Simulation summary

r²SCAN gives a (001)-oriented tetragonal SrCu₂Ge₂ surface (space group I4/mmm) (outermost layer half a plane of Sr, subsurface Ge) a tensile surface stress averaged over directions of 0.6 N/m.